Relaxed structures from a DFT study of Cd on Mg's site in MgZnO2 (Pmc21)

They can include metastable forms and reference structures, such as a clean host or a free molecule. Learned potentials proposed many of the starting structures, and made any amorphous part.

A periodic cell (CdMg15O32Zn16), relaxed in r2SCAN with forces of up to 0.14 eV/Å left:
64
Lattice="-6.5291 5.614 5.1527 -6.5291 5.614 -5.1527 -6.5291 -5.614 5.1527" pbc="T T T"
Mg -6.526 4.632 -2.52
O -8.178 3.739 -1.979
O -4.873 3.739 -1.979
O -9.808 6.523 -1.967
Mg -6.526 0.95 -0.01
Mg -9.75 0.959 -0.001
Mg -3.301 0.959 0
Zn -8.17 3.737 0.002
Zn -4.882 3.736 0.003
Zn -11.397 3.801 -0.002
Mg -13.055 6.574 0.005
Mg -9.786 6.568 -0.007
Zn -11.394 9.319 -0.006
O -8.132 1.861 0.592
O -4.92 1.86 0.592
O -13.055 4.699 0.596
O -9.764 4.721 0.617
O -6.526 4.681 0.555
O -11.411 7.445 0.593
O -11.258 1.971 0.664
O -13.055 10.108 0.679
Mg -6.526 4.626 2.52
Mg -9.793 -0.953 2.57
Mg -3.259 -0.953 2.57
Mg -6.526 -0.949 2.584
Zn -14.705 1.879 2.634
Zn -11.404 1.882 2.633
Zn -8.155 1.865 2.575
Zn -4.899 1.864 2.575
Mg -16.326 4.666 2.581
Mg -13.055 4.662 2.567
Mg -9.784 4.666 2.58
Zn -14.688 7.479 2.575
Zn -11.424 7.479 2.575
O -8.16 -1.855 3.163
O -4.892 -1.855 3.163
O -13.054 0.918 3.177
O -9.774 0.909 3.186
O -6.526 0.92 3.19
O -14.688 3.776 3.172
O -11.422 3.777 3.172
O -8.154 3.751 3.161
O -4.897 3.751 3.161
O -16.327 6.538 3.185
O -13.056 6.532 3.174
O -9.784 6.538 3.185
Cd -6.526 -4.66 5.145
Mg -9.796 0.954 5.146
Zn -8.187 3.704 5.147
Zn -8.185 -1.813 5.152
Mg -13.056 0.959 5.171
Zn -14.682 3.765 5.151
Zn -11.428 3.765 5.151
O -8.17 1.831 5.746
O -14.697 1.882 5.7
O -11.414 1.882 5.7
O -8.323 -3.643 5.818
O -9.818 -0.893 5.77
O -16.324 4.702 5.752
O -13.055 4.703 5.768
O -9.785 4.701 5.752
Zn -14.724 1.896 7.685
Zn -11.388 1.896 7.685
O -13.056 0.921 8.094

A periodic cell (CdMg15O32Zn16, charge +2), relaxed in r2SCAN:
64
Lattice="-6.5291 5.614 5.1527 -6.5291 5.614 -5.1527 -6.5291 -5.614 5.1527" pbc="T T T"
Mg -6.458 4.747 -2.396
O -8.127 3.782 -2.078
O -4.848 3.743 -1.972
O -9.847 6.511 -1.965
Zn -8.172 3.727 -0.08
Zn -11.448 4.109 -0.114
Mg -9.756 0.812 0.007
Mg -6.579 0.979 -0.002
Mg -3.373 0.995 0
Zn -4.885 3.724 0.002
Mg -9.812 6.6 -0.021
Zn -11.218 9.338 0.008
O -6.55 4.63 0.535
O -8.24 1.874 0.571
O -4.977 1.873 0.617
O -13.084 4.731 0.601
O -9.786 4.7 0.575
O -11.449 7.499 0.598
O -12.365 -0.382 0.843
O -11.582 0.943 0.876
Mg -3.248 -0.939 2.546
Zn -8.16 1.849 2.545
Mg -6.505 4.571 2.487
Mg -9.78 4.669 2.537
Mg -9.757 -0.962 2.591
Mg -6.537 -0.957 2.55
Zn -4.921 1.866 2.588
Mg -16.329 4.653 2.596
Mg -13.051 4.665 2.572
Zn -14.684 7.484 2.612
Zn -11.453 7.491 2.591
Zn -14.716 1.865 2.692
Zn -11.473 1.791 2.803
O -11.402 3.721 3.073
O -14.678 3.782 3.137
O -8.128 -1.884 3.217
O -4.889 -1.882 3.168
O -9.763 0.912 3.198
O -6.552 0.904 3.185
O -8.145 3.762 3.164
O -4.902 3.755 3.216
O -16.328 6.534 3.213
O -13.065 6.527 3.183
O -9.808 6.52 3.185
O -13.122 0.961 3.37
Cd -6.822 -4.343 4.746
Zn -8.484 3.594 5.036
Mg -6.553 1.016 5.143
Zn -14.572 3.725 5.096
Zn -11.453 3.78 5.081
Zn -8.241 -1.775 5.189
Mg -9.79 0.932 5.154
Mg -13.065 0.95 5.346
O -14.737 1.876 5.688
O -11.374 1.919 5.669
O -13.01 4.726 5.747
O -9.813 4.741 5.734
O -9.853 -0.879 5.8
O -8.175 1.879 5.765
O -16.143 4.617 5.795
O -8.394 -3.622 5.879
Zn -14.833 1.936 7.615
Zn -11.324 1.888 7.635
O -13.049 0.911 7.865

A periodic cell (CdMg39O80Zn40), relaxed in r2SCAN:
160
Lattice="13.0582 0 0 6.5291 5.614 -10.3053 6.5291 11.228 5.1527" pbc="T T T"
Mg 6.53 4.626 -7.683
Mg 9.792 4.659 -7.727
Mg 13.059 4.663 -7.736
Mg 16.326 4.658 -7.728
Zn 8.183 7.497 -7.677
Zn 11.426 7.487 -7.727
Zn 14.686 7.486 -7.727
Zn 17.932 7.493 -7.676
Mg 9.794 10.279 -7.727
Mg 13.057 10.274 -7.73
Mg 16.318 10.278 -7.726
Mg 19.585 10.281 -7.72
O 6.529 6.527 -7.14
O 9.808 6.523 -7.105
O 13.057 6.531 -7.123
O 16.305 6.522 -7.105
O 11.424 9.369 -7.14
O 14.689 9.369 -7.139
O 17.954 9.384 -7.122
O 21.217 9.387 -7.122
O 13.054 12.146 -7.124
O 16.32 12.15 -7.121
O 19.583 12.155 -7.121
O 22.847 12.15 -7.121
Zn 11.428 3.759 -5.167
Zn 14.696 3.759 -5.166
Mg 6.528 6.562 -5.157
Mg 13.057 6.57 -5.153
Zn 14.72 14.92 -5.159
Zn 24.455 14.918 -5.157
Zn 4.886 3.74 -5.129
Zn 8.173 3.741 -5.128
Mg 9.799 6.567 -5.138
Mg 16.315 6.567 -5.138
Zn 8.151 9.361 -5.137
Zn 11.422 9.357 -5.148
Zn 14.684 9.357 -5.148
Zn 17.954 9.36 -5.137
Mg 13.058 12.174 -5.15
Mg 16.334 12.166 -5.149
Mg 19.587 12.187 -5.147
Mg 22.84 12.167 -5.149
Zn 17.953 14.969 -5.149
Zn 21.216 14.968 -5.148
O 8.157 7.47 -4.573
O 11.428 7.476 -4.56
O 14.685 7.476 -4.56
O 17.957 7.47 -4.574
O 11.414 13.047 -4.557
O 14.704 13.049 -4.557
O 17.955 13.089 -4.559
O 21.219 13.088 -4.559
O 16.319 15.925 -4.55
O 19.586 15.924 -4.555
O 22.854 15.922 -4.551
O 6.53 4.693 -4.549
O 9.8 4.699 -4.534
O 13.061 4.698 -4.549
O 16.32 4.7 -4.532
O 9.789 10.3 -4.548
O 13.054 10.304 -4.544
O 16.319 10.3 -4.547
O 19.583 10.318 -4.536
O 13.059 15.722 -4.48
Zn 4.904 1.871 -2.569
Zn 8.161 1.871 -2.568
Zn 11.394 1.894 -2.614
Zn 14.726 1.894 -2.612
Mg 6.529 4.66 -2.574
Mg 9.793 4.667 -2.566
Mg 13.057 4.66 -2.576
Mg 16.323 4.667 -2.565
Zn 8.154 7.487 -2.583
Zn 11.425 7.491 -2.574
Zn 14.681 7.49 -2.574
Zn 17.953 7.487 -2.584
Mg 9.798 10.271 -2.58
Mg 13.058 10.276 -2.573
Mg 16.318 10.271 -2.58
Mg 19.587 10.283 -2.563
Zn 11.433 13.095 -2.57
Zn 14.698 13.095 -2.57
Zn 17.963 13.098 -2.564
Zn 21.225 13.098 -2.563
O 4.896 3.754 -1.987
O 8.162 3.755 -1.987
O 11.425 3.759 -1.979
O 14.69 3.76 -1.98
O 6.525 6.533 -1.977
O 9.789 6.541 -1.974
O 13.054 6.532 -1.969
O 16.319 6.542 -1.974
O 8.165 9.367 -2.004
O 11.428 9.37 -1.984
O 14.688 9.37 -1.983
O 17.951 9.367 -2.004
O 9.8 12.139 -1.979
O 13.064 12.146 -1.965
O 16.328 12.139 -1.979
O 19.593 12.152 -1.959
O 11.412 14.971 -1.962
O 14.706 14.971 -1.961
O 17.957 14.987 -2
O 21.219 14.987 -2
Mg 3.307 0.956 -0.002
Mg 6.53 0.953 -0.003
Mg 9.753 0.953 -0.002
Cd 13.059 0.952 0.003
Zn 4.903 3.752 0.006
Zn 8.162 3.751 0.006
Zn 11.403 3.802 0.012
Zn 14.713 3.806 0.009
Mg 6.529 6.579 -0.003
Mg 9.786 6.595 -0.002
Mg 13.058 6.583 0.002
Mg 16.33 6.595 -0.002
Zn 8.171 9.365 -0.018
Zn 11.431 9.364 0.005
Zn 14.695 9.364 0.006
Zn 17.954 9.367 -0.019
Mg 9.805 12.183 -0.012
Mg 13.062 12.184 0.006
Mg 16.319 12.184 -0.012
Mg 19.591 12.195 0.022
O 4.922 1.87 0.59
O 8.139 1.869 0.59
O 3.292 4.736 0.608
O 6.532 4.709 0.604
O 9.769 4.736 0.609
O 13.058 4.713 0.611
O 8.156 7.491 0.586
O 11.425 7.483 0.59
O 14.691 7.483 0.591
O 17.961 7.492 0.586
O 9.796 10.315 0.601
O 13.062 10.312 0.608
O 16.328 10.315 0.602
O 19.591 10.301 0.561
O 11.431 13.084 0.596
O 14.693 13.084 0.597
O 17.939 13.105 0.554
O 21.243 13.105 0.556
O 1.796 1.968 0.661
O 11.264 1.964 0.662
Mg 6.529 10.24 2.525
Zn 4.892 7.479 2.575
Zn 8.157 7.478 2.575
Zn 11.419 7.487 2.581
Zn 14.687 7.487 2.582
Mg 9.791 10.275 2.572
Mg 13.058 10.271 2.579
Mg 16.326 10.274 2.574
O 19.589 12.146 2.957
O 8.16 9.366 3.158
O 11.422 9.371 3.166
O 14.693 9.371 3.166
O 17.956 9.366 3.16
O 9.796 12.146 3.18
O 13.06 12.143 3.18
O 16.324 12.146 3.18

A periodic cell (CdMg15O32Zn16), relaxed in HSE06:
64
Lattice="-6.5291 5.614 5.1527 -6.5291 5.614 -5.1527 -6.5291 -5.614 5.1527" pbc="T T T"
Mg -6.526 4.641 -2.524
O -8.175 3.741 -1.98
O -4.878 3.741 -1.98
O -9.801 6.527 -1.969
Mg -9.758 0.958 0
Mg -6.526 0.952 -0.007
Mg -3.295 0.958 0
Zn -8.169 3.733 0.001
Zn -4.883 3.733 0
Zn -11.4 3.793 -0.003
Mg -13.055 6.571 0.005
Mg -9.784 6.567 -0.006
Zn -11.4 9.319 -0.004
O -8.137 1.859 0.594
O -4.915 1.859 0.594
O -13.055 4.696 0.595
O -9.766 4.716 0.614
O -6.526 4.68 0.558
O -11.412 7.446 0.594
O -11.279 1.958 0.656
O -13.055 10.129 0.672
Mg -6.526 4.626 2.524
Mg -9.795 -0.951 2.571
Mg -6.526 -0.951 2.586
Mg -3.257 -0.951 2.571
Zn -14.702 1.888 2.626
Zn -11.408 1.888 2.626
Zn -8.155 1.861 2.576
Zn -4.897 1.861 2.576
Mg -13.055 4.666 2.568
Mg -9.782 4.667 2.581
Zn -14.688 7.48 2.575
Zn -11.422 7.481 2.574
O -8.162 -1.858 3.162
O -4.89 -1.858 3.162
O -13.055 0.925 3.176
O -9.78 0.913 3.184
O -6.526 0.919 3.189
O -8.154 3.747 3.162
O -4.898 3.747 3.162
O -14.688 3.781 3.173
O -11.422 3.781 3.172
O -16.326 6.539 3.183
O -13.055 6.536 3.175
O -9.783 6.54 3.183
Cd -6.526 -4.665 5.145
Zn -8.182 -1.821 5.149
Mg -9.797 0.953 5.146
Zn -8.182 3.705 5.149
Mg -13.055 0.959 5.173
Zn -14.683 3.769 5.151
Zn -11.427 3.769 5.151
O -8.169 1.832 5.747
O -14.697 1.885 5.704
O -11.414 1.885 5.704
O -8.303 -3.655 5.808
O -9.815 -0.898 5.767
O -16.327 4.7 5.752
O -13.055 4.705 5.768
O -9.783 4.7 5.752
Mg -9.799 -0.947 7.734
Zn -14.717 1.891 7.687
Zn -11.393 1.891 7.687
O -13.055 0.917 8.117

A periodic cell (CdMg15O32Zn16, charge +1, net moment 1 μB), relaxed in HSE06:
64
Lattice="-6.5291 5.614 5.1527 -6.5291 5.614 -5.1527 -6.5291 -5.614 5.1527" pbc="T T T"
Mg -6.524 4.636 -2.521
O -8.175 3.744 -1.977
O -4.875 3.743 -1.973
O -9.8 6.531 -1.969
Mg -9.753 0.95 -0.007
Mg -6.526 0.955 -0.008
Mg -3.298 0.956 -0.005
Zn -8.167 3.734 -0.002
Zn -4.882 3.735 0
Zn -11.402 3.795 -0.005
Mg -13.053 6.578 0.009
Mg -9.785 6.571 0
Zn -11.394 9.316 -0.007
O -8.142 1.869 0.599
O -4.912 1.869 0.6
O -13.054 4.695 0.594
O -9.77 4.708 0.612
O -6.527 4.682 0.554
O -11.411 7.451 0.594
O -11.285 1.961 0.661
O -13.056 10.136 0.667
Mg -6.525 4.624 2.525
Mg -9.793 -0.954 2.569
Mg -3.259 -0.953 2.568
Mg -6.526 -0.95 2.581
Zn -14.707 1.895 2.631
Zn -11.404 1.894 2.632
Zn -8.151 1.866 2.577
Zn -4.898 1.866 2.578
Mg -16.327 4.67 2.588
Mg -13.055 4.675 2.575
Mg -9.783 4.672 2.587
Zn -14.687 7.486 2.574
Zn -11.421 7.487 2.574
O -8.159 -1.858 3.169
O -4.892 -1.859 3.17
O -13.053 0.934 3.165
O -9.78 0.919 3.182
O -6.526 0.924 3.188
O -8.155 3.747 3.162
O -4.897 3.746 3.163
O -14.686 3.777 3.171
O -11.423 3.777 3.17
O -16.329 6.547 3.178
O -13.054 6.546 3.174
O -9.779 6.547 3.18
Cd -6.527 -4.671 5.14
Zn -8.181 -1.817 5.147
Zn -8.19 3.706 5.142
Zn -14.68 3.77 5.15
Zn -11.43 3.772 5.149
Mg -13.054 0.966 5.169
Mg -9.795 0.958 5.152
O -8.166 1.843 5.746
O -14.695 1.887 5.704
O -11.414 1.888 5.703
O -9.782 4.701 5.749
O -8.295 -3.65 5.813
O -9.811 -0.901 5.767
O -16.328 4.698 5.75
O -13.055 4.707 5.764
Zn -14.717 1.899 7.683
Zn -11.392 1.899 7.681
O -13.054 0.92 8.123

A periodic cell (CdMg15O32Zn16, charge +2), relaxed in HSE06 with forces of up to 0.12 eV/Å left:
64
Lattice="-6.5291 5.614 5.1527 -6.5291 5.614 -5.1527 -6.5291 -5.614 5.1527" pbc="T T T"
Mg -6.45 4.752 -2.381
O -8.121 3.784 -2.074
O -4.849 3.739 -1.965
O -9.846 6.518 -1.968
Zn -8.173 3.726 -0.076
Zn -11.439 4.132 -0.119
Mg -9.74 0.794 0.006
Mg -6.573 0.973 0.002
Mg -3.376 0.994 0.005
Zn -4.888 3.721 0.004
Mg -9.808 6.602 -0.024
Zn -11.213 9.334 0.003
O -6.551 4.631 0.533
O -8.236 1.87 0.572
O -4.976 1.873 0.618
O -13.078 4.727 0.593
O -9.785 4.707 0.577
O -11.449 7.5 0.597
O -12.343 -0.359 0.856
O -11.58 0.932 0.864
Mg -3.244 -0.935 2.547
Zn -8.16 1.85 2.543
Mg -6.509 4.583 2.483
Mg -9.784 4.677 2.542
Mg -9.757 -0.963 2.594
Mg -6.54 -0.958 2.557
Zn -4.922 1.871 2.587
Mg -16.332 4.661 2.591
Mg -13.052 4.669 2.568
Zn -14.684 7.487 2.611
Zn -11.454 7.491 2.591
Zn -14.718 1.875 2.682
Zn -11.466 1.794 2.812
O -11.405 3.721 3.083
O -14.681 3.786 3.136
O -8.131 -1.891 3.219
O -4.886 -1.881 3.176
O -9.761 0.913 3.202
O -6.552 0.91 3.183
O -8.147 3.764 3.173
O -4.906 3.759 3.215
O -16.334 6.543 3.213
O -13.067 6.532 3.183
O -9.803 6.531 3.185
O -13.118 0.97 3.355
Cd -6.84 -4.403 4.756
Zn -8.496 3.578 5.032
Mg -6.556 1.015 5.142
Zn -14.575 3.724 5.091
Zn -11.459 3.781 5.089
Zn -8.241 -1.78 5.19
Mg -9.793 0.925 5.156
Mg -13.068 0.952 5.334
O -14.735 1.879 5.683
O -11.374 1.918 5.671
O -9.81 4.731 5.732
O -9.849 -0.886 5.795
O -8.179 1.875 5.764
O -16.143 4.602 5.794
O -13.018 4.718 5.751
O -8.388 -3.627 5.864
Zn -14.833 1.941 7.598
Zn -11.333 1.89 7.63
O -13.056 0.92 7.882

A periodic cell (CdMg15O32Zn16, charge +2), relaxed in DD-RSH-CAM with forces of up to 0.11 eV/Å left:
64
Lattice="-6.5291 5.614 5.1527 -6.5291 5.614 -5.1527 -6.5291 -5.614 5.1527" pbc="T T T"
Mg -6.447 4.755 -2.372
O -8.124 3.792 -2.071
O -4.85 3.745 -1.96
O -9.842 6.52 -1.957
Zn -8.178 3.726 -0.071
Zn -11.441 4.157 -0.143
Mg -9.734 0.785 -0.002
Mg -6.572 0.965 -0.005
Mg -3.379 0.991 0
Zn -4.885 3.716 0.011
Mg -9.801 6.599 -0.019
Zn -11.208 9.334 -0.003
O -6.55 4.633 0.531
O -8.233 1.862 0.566
O -4.977 1.863 0.616
O -13.08 4.733 0.593
O -9.787 4.712 0.577
O -11.448 7.497 0.591
O -12.302 -0.354 0.886
O -11.559 0.91 0.878
Mg -3.241 -0.922 2.539
Zn -8.163 1.844 2.539
Mg -6.513 4.595 2.473
Mg -9.794 4.69 2.536
Mg -9.763 -0.954 2.589
Mg -6.547 -0.94 2.552
Zn -4.921 1.869 2.589
Mg -16.329 4.666 2.586
Mg -13.053 4.678 2.563
Zn -14.687 7.491 2.611
Zn -11.449 7.494 2.591
Zn -14.724 1.88 2.675
Zn -11.461 1.795 2.82
O -11.408 3.729 3.09
O -14.679 3.79 3.136
O -8.135 -1.873 3.208
O -4.888 -1.862 3.152
O -9.761 0.914 3.216
O -6.551 0.918 3.191
O -8.156 3.767 3.153
O -4.908 3.768 3.206
O -16.338 6.541 3.211
O -13.066 6.536 3.181
O -9.8 6.535 3.185
O -13.12 0.97 3.351
Cd -6.837 -4.448 4.802
Zn -8.523 3.558 5.009
Mg -6.56 1.012 5.145
Zn -14.576 3.725 5.095
Zn -11.463 3.783 5.098
Zn -8.235 -1.792 5.182
Mg -9.797 0.908 5.163
Mg -13.07 0.944 5.317
O -14.727 1.872 5.685
O -11.379 1.908 5.667
O -9.811 4.731 5.729
O -9.843 -0.895 5.798
O -8.187 1.865 5.761
O -16.143 4.601 5.792
O -13.021 4.72 5.752
O -8.387 -3.64 5.855
Zn -14.812 1.941 7.611
Zn -11.348 1.892 7.634
O -13.061 0.92 7.922

A periodic cell (CdMg15O32Zn16), relaxed in DD-RSH-CAM:
64
Lattice="-6.5291 5.614 5.1527 -6.5291 5.614 -5.1527 -6.5291 -5.614 5.1527" pbc="T T T"
Mg -9.786 4.67 -2.581
Mg -6.526 4.643 -2.527
O -8.174 3.746 -1.983
O -4.878 3.746 -1.983
O -9.802 6.527 -1.963
Cd -13.055 0.946 0
Mg -6.526 0.947 -0.005
Mg -9.754 0.954 0.001
Mg -3.298 0.954 0.001
Zn -8.167 3.735 0.001
Zn -4.885 3.735 0.001
Zn -11.396 3.79 -0.001
Mg -13.055 6.562 0.005
Mg -9.785 6.561 -0.006
Zn -11.402 9.318 -0.001
O -8.135 1.854 0.59
O -4.917 1.854 0.59
O -13.055 4.694 0.601
O -9.766 4.717 0.618
O -6.526 4.683 0.564
O -11.412 7.44 0.589
O -11.275 1.951 0.65
O -13.055 10.13 0.675
Mg -6.526 4.638 2.524
Mg -9.795 -0.944 2.572
Mg -6.526 -0.946 2.585
Zn -14.707 1.89 2.623
Zn -11.404 1.89 2.623
Zn -8.154 1.861 2.577
Zn -4.898 1.861 2.577
Mg -13.055 4.673 2.57
Mg -9.781 4.675 2.582
Zn -14.688 7.48 2.574
Zn -11.422 7.48 2.574
O -8.162 -1.853 3.158
O -4.889 -1.853 3.158
O -13.055 0.926 3.173
O -9.779 0.913 3.189
O -6.526 0.917 3.193
O -14.689 3.786 3.169
O -11.421 3.786 3.169
O -8.153 3.753 3.159
O -4.899 3.753 3.159
O -16.327 6.541 3.187
O -13.055 6.536 3.18
O -9.783 6.541 3.187
Mg -9.796 0.947 5.146
Zn -8.185 -1.824 5.152
Mg -13.055 0.953 5.166
Zn -8.179 3.704 5.151
Zn -14.684 3.768 5.151
Zn -11.426 3.767 5.151
O -8.169 1.826 5.742
O -14.697 1.878 5.698
O -11.413 1.878 5.698
O -8.307 -3.662 5.803
O -9.815 -0.897 5.771
O -16.327 4.7 5.756
O -13.055 4.704 5.77
O -9.784 4.7 5.756
Mg -9.8 -0.939 7.734
Zn -14.714 1.89 7.684
Zn -11.396 1.89 7.684
O -13.055 0.919 8.128

A periodic cell (CdMg15O32Zn16, charge +1, net moment 1 μB), relaxed in DD-RSH-CAM:
64
Lattice="-6.5291 5.614 5.1527 -6.5291 5.614 -5.1527 -6.5291 -5.614 5.1527" pbc="T T T"
Mg -6.525 4.66 -2.36
O -8.181 3.749 -1.983
O -4.87 3.751 -1.979
O -9.81 6.529 -1.958
Zn -11.269 9.274 -0.06
Mg -9.743 0.955 -0.007
Mg -6.526 0.951 -0.01
Mg -3.309 0.957 -0.005
Zn -8.184 3.726 0.008
Zn -4.868 3.726 0.011
Zn -11.384 3.805 0
Mg -13.054 6.556 0
Mg -9.786 6.555 -0.005
O -6.527 4.688 0.518
O -8.134 1.856 0.588
O -4.919 1.856 0.591
O -13.054 4.683 0.598
O -9.769 4.719 0.615
O -11.419 7.462 0.591
O -11.268 1.94 0.662
O -13.055 10.043 0.723
Mg -6.525 4.633 2.488
Mg -9.782 -0.942 2.578
Mg -6.526 -0.943 2.59
Mg -3.269 -0.942 2.58
Zn -14.722 1.895 2.645
Zn -11.386 1.894 2.642
Zn -8.149 1.853 2.566
Zn -4.902 1.854 2.569
Mg -13.054 4.672 2.569
Mg -9.789 4.682 2.567
Zn -14.685 7.48 2.587
Zn -11.424 7.481 2.588
O -8.155 -1.865 3.169
O -4.897 -1.866 3.166
O -13.053 0.945 3.171
O -9.769 0.916 3.196
O -6.527 0.922 3.193
O -14.69 3.787 3.174
O -11.417 3.787 3.172
O -8.154 3.76 3.151
O -4.899 3.761 3.152
O -16.324 6.538 3.181
O -13.055 6.537 3.173
O -9.785 6.539 3.183
Cd -6.526 -4.467 5.087
Mg -9.794 0.941 5.149
Zn -8.312 3.66 5.09
Zn -8.196 -1.808 5.155
Mg -13.054 0.975 5.17
Zn -14.662 3.776 5.153
Zn -11.445 3.776 5.151
O -8.16 1.849 5.741
O -14.701 1.884 5.694
O -11.408 1.886 5.693
O -8.312 -3.674 5.817
O -9.812 -0.894 5.768
O -16.315 4.706 5.757
O -13.053 4.712 5.776
O -9.792 4.707 5.757
Mg -9.791 -0.935 7.721
Zn -14.733 1.893 7.667
Zn -11.378 1.891 7.666
O -13.056 0.907 8.131

A periodic cell (CdMg15O32Zn16, charge +1, net moment 1 μB), relaxed in HSE06:
64
Lattice="-6.5291 5.614 5.1527 -6.5291 5.614 -5.1527 -6.5291 -5.614 5.1527" pbc="T T T"
Mg -6.525 4.656 -2.434
O -8.177 3.746 -1.99
O -4.873 3.746 -1.988
O -9.811 6.53 -1.962
Mg -9.74 0.953 -0.008
Mg -6.526 0.958 -0.005
Mg -3.312 0.956 -0.007
Zn -8.177 3.735 -0.003
Zn -4.874 3.735 -0.001
Zn -11.4 3.793 -0.004
Mg -13.053 6.566 0.003
Mg -9.791 6.568 -0.003
Zn -11.336 9.31 -0.032
O -6.526 4.689 0.523
O -8.137 1.869 0.593
O -4.916 1.869 0.594
O -13.055 4.688 0.596
O -9.777 4.711 0.61
O -11.425 7.478 0.6
O -11.28 1.932 0.664
O -13.055 10.134 0.672
Mg -6.525 4.623 2.492
Mg -6.526 -0.953 2.589
Mg -9.783 -0.948 2.577
Mg -3.268 -0.947 2.576
Zn -14.716 1.892 2.647
Zn -11.392 1.891 2.648
Zn -8.147 1.859 2.572
Zn -4.903 1.859 2.573
Mg -13.055 4.664 2.572
Mg -9.785 4.669 2.575
Zn -14.684 7.481 2.592
Zn -11.425 7.481 2.591
O -8.156 -1.87 3.172
O -4.894 -1.871 3.172
O -13.054 0.942 3.163
O -9.768 0.917 3.19
O -6.526 0.919 3.192
O -14.691 3.779 3.174
O -11.418 3.779 3.173
O -8.149 3.756 3.163
O -4.903 3.756 3.164
O -16.324 6.539 3.176
O -13.055 6.536 3.173
O -9.785 6.539 3.177
Cd -6.527 -4.574 5.115
Zn -8.182 -1.82 5.149
Mg -9.788 0.955 5.15
Zn -8.246 3.699 5.118
Mg -13.054 0.974 5.165
Zn -14.671 3.771 5.152
Zn -11.439 3.772 5.151
O -14.7 1.884 5.702
O -11.408 1.885 5.702
O -8.301 -3.68 5.816
O -9.803 -0.9 5.764
O -8.152 1.869 5.752
O -16.323 4.702 5.754
O -13.055 4.709 5.771
O -9.787 4.704 5.753
Mg -9.796 -0.946 7.729
Zn -14.728 1.892 7.674
Zn -11.382 1.891 7.674
O -13.055 0.908 8.131
